Er2 Sb1 Se1 [R$\bar{3}$m, no. 166], with the lattice vectors of Sc$_2$SbSe; BEEF-vdW; near-Fermi-level density of states (DOS, window half-width ≈ 0.2 eV): 2.408 states/eV per atom; average Fermi velocity: 0.692 10⁵ m/s; degree of spin polarisation around E$_F$: -92.50 %; highest spin magnetic moment among all atomic sites: 2.432 μ_B
Sn1 Tm1 Zn1 [P6$_3$/mmc, no. 194]; HSE06 (remark: doubtful: the cells may be in different spin or electronic states, so their differences needn't come from the stated change); near-Fermi-level density of states (DOS, window half-width ≈ 0.2 eV): 0.233 states/eV per atom; degree of spin polarisation around E$_F$: -21.85 %; highest spin magnetic moment among all atomic sites: 1.048 μ_B
Ta5VCr2 [I4/mmm], +1.5% biaxial strain in the (110) plane; HSEsol; near-Fermi-level density of states (DOS, window half-width ≈ 0.2 eV): 0.861 states/eV per atom; strain-induced change in total energy: 5.997 meV atom⁻¹; average in-plane stress (tensile positive): 4.590 GPa
Hf1 Se6 Ta1 Zr1 [P3m1, no. 156], ε$_{biax}$ = +1% in the (0001) plane; rev-vdW-DF2; near-Fermi-level density of states (DOS, window half-width ≈ 0.2 eV): 0.334 states/eV per atom; strain-induced change in total energy: 1.848 meV atom⁻¹; average in-plane stress (tensile positive): 1.293 GPa
Al2 In1 Mg2 [P2/m, no. 10]; HSEsol+SOC (remark: doubtful); near-Fermi-level density of states (DOS, window half-width ≈ 0.2 eV): 0.340 states/eV per atom
Ag4 Co1 Ni2 Pt1 [I4mm, no. 107]; HISS; near-Fermi-level density of states (DOS, window half-width ≈ 0.2 eV): 0.276 states/eV per atom; degree of spin polarisation around E$_F$: -15.55 %; highest spin magnetic moment among all atomic sites: 2.604 μ_B
Fe1 Si2 [Fm$\bar{3}$m, no. 225]; optB88-vdW; near-Fermi-level density of states (DOS, window half-width ≈ 0.2 eV): 0.870 states/eV per atom; average Fermi velocity: 4.098 10⁵ m/s
CaMgCo4 [F-43m]; LDA; near-Fermi-level density of states (DOS, window half-width ≈ 0.2 eV): 1.502 states/eV per atom; degree of spin polarisation around E$_F$: -50.75 %; highest spin magnetic moment among all atomic sites: 1.253 μ_B; magneto-crystalline anisotropy energy per atom (positive values indicate an easy axis): 0.000 meV atom⁻¹; MCA energy density (+ easy axis, − easy plane): 0.000 MJ/m³; orbital magnetic moment of the most magnetic element: 0.098 μ_B